Calculated properties

DFT-PBE predicts that fluorite-type BaCl$_2$ (remark: without LO-TO splitting) has an ω$_{max}$(Γ) of 154 cm-1.
DFT-r2SCAN predicts that CdHgSSe (R3m) (-1% uniaxial strain along [0001]) (remark: without LO-TO splitting) has an ω$_{max}$(Γ) of 259 cm-1.